Computed values

formula, system, functional, remark, result
SiF2I adsorbed on Si-terminated NbSi2(10-12), -, rev-vdW-DF2, "some starts fell apart, so it may be short-lived", net QTAIM charge on the adsorbate -0.44 e; work function change upon adsorption at one adsorbate per 1.53 nm² 0.23 eV; maximum harmonic vibrational wavenumber of the adsorbate 820 1/cm
"3-hexyne adsorbed on Si(100)-(2×1), with one Cl on each dimer atom", "coverage 0.85 per nm², intact", r2SCAN+rVV10, "at best metastable, as a reacted form is lower in r2SCAN+rVV10", net atoms-in-molecules (Bader) charge on the adsorbate 0.02 e; adsorption-induced vacuum level shift -0.07 eV
CHCO on the (321) surface of molybdenum, -, rev-vdW-DF2, -, net QTAIM charge on the adsorbate -1.60 e; work function change upon adsorption at one adsorbate per 1.11 nm² 0.08 eV; maximum harmonic vibrational wavenumber of the adsorbate 2936 1/cm
"hexafluoroacetylacetone (enol) adsorbed on hydroxylated α-Al2O3(0001), with 15.3 bridging OH per nm²", "coverage 0.73 per nm², intact", r2SCAN+rVV10, "at best metastable, as a reacted form is lower in r2SCAN+rVV10", net atoms-in-molecules (Bader) charge on the adsorbate -0.04 e; adsorption-induced vacuum level shift 0.11 eV